VGa [Cmmm, no. 65]; vdW-DF-cx; lowest optical phonon at the zone centre (negative if imaginary) 178.7 cm⁻¹